Simulation summary

C interstitial near the polar-face interfaces of SiO2 on 4H-SiC, model 3, 1.3 Å into a-SiO2 from interface 1 (Si-face 4H-SiC(0001)/SiO2), coordinated by 1 O and 1 Si in charge state +2, by 1 O and 2 Si in charge state -2 | HSE06 (remark: one site in one model; one charge is only metastable; includes a wider rearrangement of the stack; this method missed its lab check; includes rebonding) | E_opt(+2 → +1) above E_V of 4H-SiC 1.59 eV | reorganization energy in the final charge state, q = +2 → +1 1.71 eV | offset ΔQ of the potential energy minima in the configuration coordinate diagram, +2/+1 5.6 amu^½ Å